Calculated properties

1. 2H-tungsten(IV) selenide, Cl$_\text{Se}$-Re$_\text{W}$ pair: HSE06 hybrid DFT (remark: at or just beyond a band edge in HSE06) (−/0) thermodynamic transition level above the valence band edge 1.55 eV, (−/0) thermodynamic transition level below the conduction band edge -0.10 eV
2. Ca$_4$Nb$_2$O$_9$ (calcium niobium oxide) in P2$_1$/c, (001)-oriented surface, outermost layer a half-occupied layer of O, subsurface CaO: r2SCAN meta-GGA surface energy σ 1.39 J/m2
3. La2NiRhGe4 in Amm2, (001) surface, ending in half a plane of Ge over La: r2SCAN meta-GGA electron work function 3.75 eV
4. Nb$_5$Ga intermetallic in Cmmm, (110)-oriented surface, outermost layer Nb, subsurface Nb and Nb: r2SCAN meta-GGA electron work function 3.99 eV
5. Ti4CN3 in P2/c, (010) surface, ending in Ti2N2 over Ti2CN: r2SCAN meta-GGA surface energy σ 2.96 J/m2
6. Pt$_{0.5}$Pd$_{1.5}$Al$_3$ in P$\bar{3}$m1, random mixed crystal: r2SCAN meta-GGA average first-neighbour Pt–Pt interatomic distance 2.97 Å, average nearest-neighbor distance d(Pt–Pd) 2.95 Å, average nearest-neighbor distance d(Pt–Al) 2.59 Å, average first-neighbour Pd–Pd interatomic distance 2.93 Å, average nearest-neighbor distance d(Pd–Al) 2.60 Å
7. Cu2IrO5 in C2/c, (20-1) surface, ending in 1.5 O (out of 2 O) over O and Cu: r2SCAN meta-GGA electron work function 6.35 eV
8. Ba$_3$P$_2$Se$_8$ in P2$_1$/c, F$_\text{Se}$ center, site 4e at 0.12 0.55 0.15: r2SCAN+rVV10 with HSE06 band edges (−/+) thermodynamic transition level above the valence band edge 1.19 eV, (−/+) thermodynamic transition level below the conduction band edge 0.84 eV
9. monoclinic ZrO2 in P21/c, F on O's site next to Ga on Zr's site: HSE06 hybrid DFT total magnetization for charge state q = +1 1 μ_B, total magnetization for charge state q = 0 0 μ_B, total magnetization for charge state q = -2 0 μ_B
10. SrRuO3 in I4/mcm, neutral Sr vacancy, Sr-rich: r2SCAN meta-GGA unrelaxed formation energy E$_f$ 6.81 eV, ΔM$_{tot}$ 1.9 μ_B
11. Ta$_3$AlC$_2$ (tantalum aluminum carbide) in P6$_3$/mmc, V$_\text{C}^{0}$ center, C-rich: r2SCAN meta-GGA unrelaxed formation energy E$_f$ 1.90 eV, ΔM$_{tot}$ 0.0 μ_B
12. α-quartz silicon(IV) oxide in P3$_2$21, Ga$_\text{Si}$-Li$_\text{i}$ pair: HSE06 hybrid DFT (remark: Ga_Si–Li_i can rearrange into a lower defect) binding energy of the complex (> 0 is attractive) for Ga$_\text{Si}^{0}$ + Li$_\text{i}^{+}$ → (Ga$_\text{Si}$–Li$_\text{i}$)$^{+}$ 0.37 eV, binding energy of the complex (> 0 is attractive) for Ga$_\text{Si}^{-}$ + Li$_\text{i}^{+}$ → (Ga$_\text{Si}$–Li$_\text{i}$)$^{0}$ 1.39 eV
13. Sr$_2$CuO$_2$Br in R$\bar{3}$m, Cu$_\text{Sr}$ center: HSE06 hybrid DFT (−/0) thermodynamic transition level above the valence band edge 1.66 eV, (−/0) thermodynamic transition level below the conduction band edge 2.52 eV
14. strontium metagermanate in Pm$\bar{3}$m: r2SCAN meta-GGA E$_f$ -2.44 eV/atom
15. FeCo$_3$Al$_2$ intermetallic in P4/mmm, (100)-oriented surface, outermost layer a half-occupied layer of Co, subsurface FeAl$_2$: r2SCAN meta-GGA m$_{loc}$ of the uppermost Fe sites 3.11 μ_B
16. CaFe2O4-type BaDy$_2$S$_4$, (001)-oriented surface, outermost layer S, subsurface BaS: r2SCAN+rVV10 S surface-atom displacement along the outward normal, referenced to the slab center -0.10 Å
17. TiCuGe2 in P4/nmm: r2SCAN meta-GGA E$_f$ -0.34 eV/atom
18. CaScS2F in P4/nmm, (100) surface, ending in CaScS2F over CaScS2F: r2SCAN meta-GGA occupied surface-state energy referenced to the valence band top 0.11 eV, mean of the two principal surface stresses (tension positive) 1.0 N/m
19. Cu$_3$Sn intermetallic in Cmcm, (110)-oriented surface, outermost layer Sn, subsurface Cu and Cu: r2SCAN meta-GGA electron work function 4.50 eV
20. RbC2N7O6 in P-1, (001) surface, ending in O over N, from the bulk band edges: r2SCAN meta-GGA ionization energy 7.63 eV
21. C49 titanium disilicide, dilute limit of Cr doping: r2SCAN meta-GGA (remark: it replaces Ti) solution energy at the solubility limit 1.27 eV, ΔV on adding the solute -2.5 Å³ per solute atom, magnetic moment of the solute atom 2.2 μ_B
22. strontium dihydroxide in Pnma, V$_\text{Sr}$ center: r2SCAN with HSE06 band edges (remark: further charges may be stable) (2+/3+) thermodynamic transition level above the valence band edge 0.34 eV, (2+/3+) thermodynamic transition level below the conduction band edge 5.57 eV, (+/2+) thermodynamic transition level above the valence band edge 0.90 eV, (+/2+) thermodynamic transition level below the conduction band edge 5.02 eV, (2−/−) thermodynamic transition level above the valence band edge 2.54 eV, (2−/−) thermodynamic transition level below the conduction band edge 3.38 eV
23. Fe$_{1.5}$Ti$_{0.5}$O$_3$ in R$\bar{3}$c, random mixed crystal: HSE06 hybrid DFT computed E$_g$ 1.44 eV
24. C2H10As2N2O4 in C2/c, F on O's site, site 8f at 0.16 0.5 0.52: r2SCAN+rVV10 with HSE06 band edges number of unpaired electrons in the +1 charge state 0.00, number of unpaired electrons in the 0 charge state 1, number of unpaired electrons in the -1 charge state 0.00